bare Ru(0001), surface Ru atom (bonded to 9 Ru, and to Si of the adsorbate; level with the adsorbate-free surface's top heavy atom; one of 3 alike) beside reacted SiCl2 (split into ClSi (on Ru) and Cl (on Ru)), coverage 0.99 per nm² | r2SCAN on r2SCAN+rVV10 geometries (remark: other products may be lower) | ground-state Bader charge of Ru: -0.23 e | Bader charge of Ru with the core hole (hole charge included): -0.50 e | full span of initial-state Ru 3d5/2 XPS shifts within the set of like atoms (highest − lowest): 0.09 eV